Computed values

With r2SCAN+rVV10, we obtain for Tl2CaNb2O7 in C2/m a hole effective mass at 7° from the a axis of 0.88 m0, a hole eff. mass (7° from ab-plane normal) of 1.1 m0 and a mh* along b of 1.2 m0.
With r2SCAN+rVV10, we obtain for Cs3Ho2LaSe6 in No. 12 an effective mass of holes in the a direction of 0.66 m0, a mh* along b of 0.66 m0 and a hole effective mass perpendicular to the ab plane of 4.2 m0.